Calculated properties

Formula; Space group; Method; Shortest Au–X distance (X in the first shell) [Å]; Longest Au bond length in the first coordination shell [Å]
Pb2Au4P3Sb; Cm, monoclinic; PBEsol; 2.285; 2.908
BiSnCuAu; P2/m, monoclinic; PBE; 2.676; 2.964
Ag5Au3; Pm, monoclinic; PBEsol; 2.852; 2.904
BiSnIn4Au6; C2/m, monoclinic; PBE; 2.873; 3.267
Au3Ag2Sn; C2/m; PBEsol; 2.818; 3.043
CoAuNi2Si4; Pm; PBEsol; 2.406; 2.765